Calculated properties

| Crystal | Space group | Case | Theory | Remark | Result |
|---|---|---|---|---|---|
| HfZrGe2O8 | I-4 | -1.5% (001) biaxial strain | MACE-MPA-0 (machine-learned potential) | - | strain energy 6.547 meV/atom; mean in-plane stress (negative in compression) -6.514 GPa |
| HfZr2NbO8 | I-4 | uniaxial strain ∥ [001]: -3% | MACE-MPA-0 (machine-learned potential) | - | strain energy 10.39 meV/atom; applied uniaxial stress (σ > 0 for tension) -10.11 GPa |
| C | Fd-3m | +2.4% (001) biaxial strain | GGA-PBE | - | strain energy 22.03 meV/atom; mean in-plane stress (negative in compression) 24.32 GPa |
| Yb2SO | P4/mmm | -1% (001) biaxial strain | GGA-PBE | 4f levels left out | strain energy 2.427 meV/atom; mean in-plane stress (negative in compression) -2.197 GPa |